Computed values

compound  space group  system  functional  remark  result
clean Cu(111)  -  Zr atom (bonded to 3 N and 5 C) of intact adsorbed ZrCp(NMe2)3, adsorbed at an areal density of 0.67/nm²  RPBE ΔSCF on r2SCAN+rVV10 geometries  not checked against measurements; less sure for a transition metal in a compound  core-level Zr 3d5/2 binding-energy shift (relative to Zr bonded to 3 N and 5 C in gaseous ZrCp(NMe2)3, after adding the adsorbate-free surface's work function) 0.08 eV
(0001) facet of LaF3  -  ligand transfer F* + AlCl(CH3)2 → CH3* + AlFCl(CH3), which hands CH3 to a top La atom (originally bonded to 9 F; already with 1 CH3 in place of as many F), 1.33 nm² slab cell  RPBE//r2SCAN+rVV10  not checked against measurements  E_ads before reaction (negative = bound) -0.53 eV; E(adsorbed products) − E(separated reactants) 0.95 eV
GaAs(110) clean surface  -  reaction AsH3(g) → AsH2* + H* (dissociative adsorption; AsH2 goes to the Ga atom and H to the Sb atom) at two bonded surface atoms (bare Ga and bare Sb), in-plane supercell area 1.35 nm²  RPBE//r2SCAN+rVV10  not checked against measurements  E_ads before reaction (negative = bound) -0.03 eV; ΔE_rxn from the separated reactants to the product 0.50 eV; reaction energy for the lowest-energy site found, from separated reactants to product 0.07 eV
amorphous In-Ga-Zn oxide (In:Ga:Zn = 1:4:1)  -  In atom (neighbours O at 2.12, 2.13, 2.18, 2.19, 2.25 and 2.43 Å; nearest metal Ga at 3.33 Å; 4.85 Å from the defect) at an O vacancy holding one H (charge 0; as H on metal; the missing O was bonded to 3 Ga and 1 Zn; nearest metals Ga at 1.7 Å, Ga at 1.9 Å, Ga at 2.5 Å, Zn at 2.7 Å and Ga at 3.6 Å)  HSE06 on r2SCAN geometries  not checked against measurements; a learned potential made the glass; it may ionize in a larger cell; this method's Ga and In couplings were 30 to 70% too small in two measured radicals; the isotropic part lacks core polarization; this form is never the stable one in HSE06  a_iso(¹¹⁵In) 212 MHz; smallest-magnitude eigenvalue of the In-115 hyperfine matrix 208 MHz; ¹¹⁵In hyperfine interaction along the principal axis of second-strongest coupling 208 MHz; ¹¹⁵In hyperfine interaction along the principal axis of strongest coupling 221 MHz
near-interface V_S–F defect in an a-HfO2/ML MoS2 stack  -  within 1L MoS2, 1.5 Å away from interface no. 1  TASK  one site in one model; the same calculation in HSE06 missed its lab check  CTL (+1/0) referenced to the VBM of single-layer MoS2 1.36 eV
interfacial N dangling bond backed by two Ga and one Al, with F added, in Si3N4 on the polar faces of Al0.25Ga0.75N  -  depth 1.0 Å in the Al0.25Ga0.75N, N-polar (000-1) face against Si3N4, interface 2  hybrid DFT (HSE06)  one site in one model; the defect moves or rebonds away from this site; the site was built around H, so may be tight; a lower structure may be missing; the passivant doesn't stay bonded at the defect; a nearby site is lower; a lower state of another sort isn't counted; its depth differs with its charge; not checked against measurements  E_b,F (positive if bound) w.r.t. interstitial F 6.0 Å into Al0.25Ga0.75N at E_F = E_V(Al0.25Ga0.75N) 2.07 eV
Ti3SiC2  P6_3/mmc  O trapped at a vacancy of Si  RPBE on rescaled r2SCAN geometries  not checked against measurements; the lowest interstitial has a host atom off its site, which may take a high barrier to reach  log10 of the vacancy-to-host-atom ratio at which half of the oxygen is trapped at 100 °C -16.8; log10 of the vacancy-to-host-atom ratio at which half of the oxygen is trapped at 400 °C -9.4; log10 of the vacancy-to-host-atom ratio at which half of the oxygen is trapped at 800 °C -6.0
AlN(0001) with its top Al layer fully capped by OH and H2O in a 3:1 ratio  -  Mo atom (bonded to 2 O and 2 Cl, and to O of the surface) of intact adsorbed MoO2Cl2, adsorbed at an areal density of 1.00/nm²  r2SCAN+rVV10  the slab has an unscreened polarization field; the surface is metastable, as it has a lower form  shortest Mo–O bond length 1.69 Å; Mo-O bond length (max) 1.71 Å; shortest Mo–Cl bond length 2.29 Å; Mo-Cl bond length (max) 2.32 Å; Mo(adsorbate)-O(surface) bond distance 2.16 Å; vertical offset Δz from the highest non-H atom of the pre-adsorption surface 2.1 Å
extra Sn atom in porous organosilicate dielectric (SiCOH) with 2 CH3 : 3 Si  -  charge state 0, ground-state site in each structural model, averaged over models  DFT (r2SCAN)  not checked against measurements; the glass is a bond-switching model  heat of solution relative to bulk Sn 2.14 eV; solution energy relative to a free Sn atom -0.99 eV
product complex (PC) of the gas-phase silylation reaction Nb(N(CH3)2)5 + Si2H6 → Nb(N(CH3)2)4(SiH3) + SiH3N(CH3)2  -  spin singlet  ωB97X-D3(BJ)  -  entropy difference ΔS vs. free reactants (298 K, 1 bar) -150.6 J/(mol K); overall charge on the first reactant's atoms by Hirshfeld (stockholder) partitioning 0.12 e
product complex of the gas-phase protolysis Ru(dmpd)2 + CH3OH → Ru(CH3O)(dmpd) + Hdmpd  -  singlet; Hdmpd: 2,4-dimethyl-1,3-pentadiene, dmpd: 2,4-dimethylpentadienyl  ωB97X-D3(BJ)  -  entropy difference ΔS vs. free reactants (298 K, 1 bar) -159.3 J/(mol K); overall charge on the first reactant's atoms by Hirshfeld (stockholder) partitioning 0.29 e
P4mm KNbO3(001) ferroelectric capacitor with NbO2-terminated SrNbO3(001) top and bottom electrodes in short circuit  -  17 cation planes thick, ending in KO, cubic perovskite SrNbO3 strained to fit the film, started as one domain, polarity named as it started  PBEsol on r2SCAN+rVV10 geometries  the same calculation in HSE06 missed its lab check; the film split into two opposed domains, so its polarization and field are only means; sensitive to the k-mesh; carriers spilled into the film in r2SCAN+rVV10, so barriers and fields reflect a pinned band edge, not the interface; rough, as the potential in the film isn't linear  n-type Schottky barrier with polarisation pointing away from the interface -0.48 eV; electron barrier height for polarization directed toward the interface -0.48 eV; p-type Schottky barrier with polarisation pointing away from the interface 2.00 eV; depth of the valence-band maximum below the electrode Fermi level (P toward the interface) 2.00 eV
zircon-type HfSiO4  -  Ni atom occupying a Hf lattice site, charge 0, spin 1, about C1 symmetry, nucleus: Ni with 6 O at 2.02 to 2.21 Å, part of the defect and with the most spin  hybrid DFT (HSE06)  -  net unpaired spin inside the atomic Voronoi polyhedron 1.781 electrons; s-orbital spin population in the atom's PAW sphere 0.003 electrons; p-orbital spin population in the atom's PAW sphere 0.003 electrons; atomic d spin population ρ_d (PAW sphere) 1.756 electrons
CdTe  -  Si interstitial defect  r2SCAN+rVV10 with HSE06 band edges  a charge may not be stable; a lower state may be missing; the guest may have taken a host atom's site  maximum stable charge state 4 e
F at the Σ7 (0001) twist grain boundary in hcp Ru  -  substituting for Ru, 2.26 solute atoms per nm²  PBEsol + Landauer transport  the same calculation in r2SCAN missed its lab check on pure metals' clean boundaries; the solute changed the boundary's structure; may not be converged  additional specific resistance due to the solute 0.061 fΩ m²; area-normalized resistance 0.686 fΩ m²; average electron reflection coefficient 53.5 %; area-normalized Landauer conductance 0.7796 ×10¹⁵ S/m²
clean TiN(100) surface after uptake of 8.4 I atoms/nm²  -  0.71 nm² slab cell  r2SCAN+rVV10  -  q_Ti from Bader analysis before modification, averaged over surface Ti that will bond to 1 added I 1.84 e; q_Ti from Bader analysis, averaged over surface Ti with 1 bonded added I, after modification 1.90 e; mean d(Ti–N) of intact back bonds, pre-modification, surface Ti receiving 1 added I 2.092 Å; mean Ti–N back-bond length after modification, intact back bonds of surface Ti bonded to 1 added I 2.109 Å